{"compound": "AlClF(ads) → AlF(ads) + Cl(ads) on RhAl(110) with mixed Al/Rh termination", "method": "rev-vdW-DF2", "remark": "this method missed its lab check", "activation barrier from the adsorbed reactant [eV]": 0.25}
{"compound": "H atom transfer from adsorbed CH₃N to the Si-terminated NbSi₂(101̄2) surface, leaving CH₂N*", "method": "RPBE//rev-vdW-DF2", "remark": "the surface itself rearranges", "activation barrier from the adsorbed reactant [eV]": 1.07}
{"compound": "reaction Ru(dmbd)(CO)* → Ru(CO)* + dmbd* on Ru(10-15)", "system": "dmbd: 2,3-dimethylbutadiene", "method": "RPBE//rev-vdW-DF2", "remark": "the saddle has no imaginary mode on a rigid slab; the barrier may be too low, as DFT didn't follow the whole path", "activation barrier from the adsorbed reactant [eV]": 0.36}
{"compound": "surface reaction Al(C₂H₅)₂Br* → Al(C₂H₅)₂* + Br* on the Al-terminated γ-TiAl(110) surface", "method": "rev-vdW-DF2", "remark": "this method missed its lab check; a reactant or product has no intact minimum; further bonds break past the saddle", "activation barrier from the adsorbed reactant [eV]": 0.13, "energy of the transition state relative to the gas-phase reactant [eV]": -1.39}
{"compound": "elementary step *CuI → *Cu + *I on the Al-terminated (001) surface of θ-phase CuAl₂", "method": "RPBE//rev-vdW-DF2", "remark": "the saddle has no imaginary mode on a rigid slab; the surface itself rearranges", "activation barrier from the adsorbed reactant [eV]": 0.42, "energy of the transition state relative to the gas-phase reactant [eV]": -2.13}
{"compound": "cyclo[C(CH₃)(NCH₃)N(CH₃)SiH]* + * → cyclo[C(CH₃)(NCH₃)N(CH₃)Si]* + H* over Ir(111)", "method": "r²SCAN+rVV10//rev-vdW-DF2", "remark": "the same calculation in rev-vdW-DF2 missed its lab check; a bond is so stretched that an adsorbate may be little more than its pieces", "activation barrier from the adsorbed reactant [eV]": 0.41}
{"compound": "reaction Ti(CH3CH(CH2)O)(CH3CH(CH3)O)* → Ti(CH3CH(CH3)O)* + CH3CH(CH2)O* on Si/Ti-terminated C54-TiSi2(131) (axes a < b < c)", "method": "optB88-vdW//rev-vdW-DF2", "remark": "the same calculation in rev-vdW-DF2 missed its lab check; the barrier may be too low, as DFT didn't follow the whole path", "activation barrier from the adsorbed reactant [eV]": 1.58}
{"compound": "F atom transfer from adsorbed SiH₃F to the Si-terminated CoSi₂(111) surface, leaving SiH₃*", "method": "rev-vdW-DF2", "remark": "this method missed its lab check", "activation barrier from the adsorbed reactant [eV]": 0.80, "energy of the transition state relative to the gas-phase reactant [eV]": 0.55}
{"compound": "CHOH(ads) → HCO(ads) + H(ads) on NiSi(111) with mixed Ni/Si termination", "method": "r²SCAN+rVV10//rev-vdW-DF2", "remark": "the same calculation in rev-vdW-DF2 missed its lab check", "activation barrier from the adsorbed reactant [eV]": 0.51}
{"compound": "decomposition of adsorbed CH₂CCH to adsorbed CH₂C and adsorbed CH on the Cu(111) surface", "method": "r²SCAN+rVV10//rev-vdW-DF2", "remark": "the same calculation in rev-vdW-DF2 missed its lab check", "activation barrier from the adsorbed reactant [eV]": 1.64}
{"compound": "the reaction CH3NH2* → CH3NH* + H* on Ru/Si-terminated CsCl-type RuSi(110)", "method": "optB88-vdW//rev-vdW-DF2", "remark": "the same calculation in rev-vdW-DF2 missed its lab check", "activation barrier from the adsorbed reactant [eV]": 1.24, "energy of the transition state relative to the gas-phase reactant [eV]": 0.08}
{"compound": "the reaction BBB* → B2* + B* on Rh(111)", "method": "r²SCAN+rVV10//rev-vdW-DF2", "remark": "the same calculation in rev-vdW-DF2 missed its lab check; the slab's lower magnetic state isn't used", "activation barrier from the adsorbed reactant [eV]": 0.62}
{"compound": "reaction Mo(PF3)6* → Mo(PF3)5* + PF3* on Si-terminated tetragonal MoSi2(112) precovered with 15.7 Si per nm²", "system": "surface cell area 1.65 nm²", "method": "optB88-vdW//rev-vdW-DF2", "remark": "the same calculation in rev-vdW-DF2 missed its lab check on clean surfaces' barriers; the surface itself rearranges; the layer rearranges into a lower form than its reference; the search may have missed a lower arrangement of the layer; the layer is metastable", "activation barrier from the adsorbed reactant [eV]": 0.89, "reverse activation barrier from the separately adsorbed products [eV]": 1.69, "energy of the transition state relative to the gas-phase reactant [eV]": -0.63}
{"compound": "cyclo[C(CHC)CHCHCHCHCH]* + * → cyclo[C(CC)CHCHCHCHCH]* + H* over Mo(111)", "method": "optB88-vdW//rev-vdW-DF2", "remark": "the same calculation in rev-vdW-DF2 missed its lab check", "activation barrier from the adsorbed reactant [eV]": 1.07}
{"compound": "reaction Mo((CH3)3CN)2(N(CH3)2)N* → Mo((CH3)3CN)2(N(CH3)2)* + N* on Mo/N-terminated β-Mo2N(001)", "method": "rev-vdW-DF2", "remark": "this method missed its lab check; the program warned about an electronic state", "activation barrier from the adsorbed reactant [eV]": 0.97}
{"compound": "the reaction cyclo[CH2CH2CH2CH2CH2CH]* → cyclo[CH2CH2CH2CH2CHCH]* + H* on Al-terminated Al3Ti(110)", "method": "r²SCAN+rVV10//rev-vdW-DF2", "remark": "the same calculation in rev-vdW-DF2 missed its lab check", "activation barrier from the adsorbed reactant [eV]": 1.27}
{"compound": "dissociation of adsorbed CHNH into adsorbed CH and NH on the Si-terminated TaSi₂(101̄2) surface", "method": "optB88-vdW//rev-vdW-DF2", "remark": "the same calculation in rev-vdW-DF2 missed its lab check", "activation barrier from the adsorbed reactant [eV]": 0.51}
{"compound": "acetylacetonate-loss step Al(C5H7O2)(CH₃)* → Al(CH₃)* + C5H7O2* on NiAl(110) (mixed Al/Ni termination)", "system": "acac: acetylacetonate", "method": "optB88-vdW//rev-vdW-DF2", "remark": "the same calculation in rev-vdW-DF2 missed its lab check; DFT didn't follow the whole path", "activation barrier from the adsorbed reactant [eV]": 0.98}
{"compound": "H atom transfer from adsorbed MoO(OH) to the Si-terminated Mo₃Si(110) surface, leaving MoO₂*", "method": "RPBE//rev-vdW-DF2", "activation barrier from the adsorbed reactant [eV]": 1.04}
{"compound": "TaBr* + * → Ta* + Br* on Al-terminated Al₃Ta(110), with * a surface site", "method": "optB88-vdW//rev-vdW-DF2", "remark": "the same calculation in rev-vdW-DF2 missed its lab check", "activation barrier from the adsorbed reactant [eV]": 0.86}
{"compound": "elementary step SiH₃N(C(CH₃)(NCH(CH₃)₂))(CH(CH₃)₂)* → SiH₃* + iPr-AMD* over Co(0001)", "system": "iPr-amd: N,N'-diisopropylacetamidinate", "method": "RPBE//rev-vdW-DF2", "remark": "the path may rise further; it probably has a faster way to split; only an estimate, as no saddle converged; further bonds break past the saddle; the reactant is unbound in this method, so this means little", "activation barrier from the adsorbed reactant [eV]": 0.92}
{"compound": "SiH₃SiH* decomposition to SiH₃* and SiH* over the Si-terminated (210) facet of TiSi (lattice parameters ordered b < c < a)", "method": "rev-vdW-DF2", "remark": "this method missed its lab check", "activation barrier from the adsorbed reactant [eV]": 0.35}